Calculated properties

Within BLYP, Pt5Cu2Al7 intermetallic (No. 65) (remark: doubtful: it includes the strain energy of another functional's geometry) is found to have an energy of formation of -0.71 eV per atom. LaPb2TaO6 (I4/m) was studied in r²SCAN, where its energy of formation equals -2.47 eV per atom. Within SevenNet-l3i5 (machine-learned potential), ordered Ga0.625Al0.375As (No. 160) (R3m ordering, 38% unlike pairs) is found to have an energy of formation of -0.41 eV per atom. Within LDA, CsRbMgFeH6 (No. 156) (remark: doubtful: it includes the strain energy of another functional's geometry) is found to have an energy of formation of -0.31 eV per atom. Within PBEsol, VS (vanadium monosulfide) (No. 62) is found to have an energy of formation of -1.05 eV per atom. As measured, VS (B8, P63/mmc) has a formation enthalpy of -188 kJ/mol (298 K). copper silver oxide (Cu3AgO4) (No. 65) was studied in RPA@r2SCAN, where its energy of formation equals -0.48 eV per atom. Within r2SCAN+rVV10, CaNiPt3S5O3 (No. 8) (remark: not the ground state) is found to have an energy of formation of -0.82 eV per atom. ordered Hg0.2Zn0.8S0.6Se0.4 (No. 44) was studied in r2SCAN+SOC (remark: doubtful: it includes the strain energy of another functional's geometry), where its energy of formation equals -0.78 eV per atom.